Computed values

Compound  Symmetry  Case  Functional  ΔHf of the defect at EF = E_VBM + Eg/2 in its most favorable growth limit [eV]
ZrTa2O7  Cm  interstitial H  the study of a defect (r²SCAN, against HSE06's band edges)  0.09
CuZn14Ga4Al5V8N32  P1  substitutional Li impurity at the Zn site (Li_Zn)  the study of a defect (r²SCAN, against HSE06's band edges, with one trapped carrier's self-interaction removed)  0.47